formula  space group  case  theory  remark  result  lab value
PuZn₂  #227  -  HSE06 hybrid DFT  -  DOS within ~0.2 eV of EF 1.109 states/eV per atom; spin polarisation near the Fermi level 45.83 %; maximum local spin moment 5.262 Bohr magnetons  -
W₃Hf₂Ta₃C₈  #10  -  GGA-PBEsol  -  average distance from the W site to its 6 nearest neighbors 2.189 Å  -
Co₃Zn₂Pb  #164  -  optPBE-vdW  -  DOS within ~0.2 eV of EF 0.556 states/eV per atom  -
Na₄LiI₅  #166  +2% equibiaxial strain in (112̄0), other strain components zero  HSE06 hybrid DFT  -  calculated energy band gap 4.56 eV  -
Ba₂Ag₄InGe₃  #115  at the lattice parameters of Ba₂Ag₄InSn₃  HSE03  -  DOS within ~0.2 eV of EF 0.500 states/eV per atom  -
Ni₉ZnSb₂  #139  I4/mmm-type order, 67% pairs of dissimilar atoms  PBEsol+DMFT  -  calculated energy band gap 0.00 eV  -
CoNi₅Si₃  #119  at the lattice parameters of CoPt₅Si₃  PET-OMat-S (machine-learned potential)  -  arithmetic mean of the Voigt and Reuss shear moduli 37.67 GPa; Hill Young's modulus EH 92.00 GPa; elastic stiffness c11 107.5 GPa; elastic stiffness c12 26.03 GPa; elastic stiffness c13 32.13 GPa; elastic stiffness c33 99.25 GPa  -
MgPb₃Sn₂Se₆  #156  -  GGA-PBEsol  -  ΔEf -0.61 eV atom⁻¹  -
TiPd7  Fm-3m  at 3 GPa  GGA-PBEsol  -  ν (Hill average) 0.342; polycrystalline P-wave velocity 5.331 km s⁻¹; transverse elastic wave velocity in the polycrystal 2.612 km s⁻¹; Debye temperature ΘD from the average sound velocity 359.3 K  -
Ta₃Bi₄  #139  -  MACE-MPA-0 (machine-learned potential)  without LO-TO splitting  highest phonon wavenumber at q = 0 (without LO–TO splitting) 103 cm⁻¹  -
Cs₂MoBr₅I  #107  (001) biaxial strain, ε = -2.25%  GGA-PBEsol  -  calculated energy band gap 0.00 eV  -
HfZrN₂  #187  -  HSE06 hybrid DFT  -  DOS within ~0.2 eV of EF 0.215 states/eV per atom  -
Ni₃Au  #194  -  mBEEF  doubtful: the run may have ended in a false, metastable or unconverged electronic or spin state  magnetic moment 0.54 μB/atom  Ni0.75Au0.25 (alloy, Fm-3m): saturation moment per atom 0.32 μB (quenched solid solution, from saturation magnetisation extrapolated to 0 K)
NpSi3  P4/mmm  -  GGA-PBEsol  -  atomic volume 15.6 Å^3/atom  -
TiCr₂Pd₉  #123  -  HSE06 hybrid DFT  -  DOS within ~0.4 eV of EF 0.517 states/eV per atom; spin polarisation near the Fermi level 15.39 %; maximum local spin moment 3.639 Bohr magnetons  -
CuCPS  R3m  -  MS2  -  ΔEf 0.65 eV atom⁻¹  -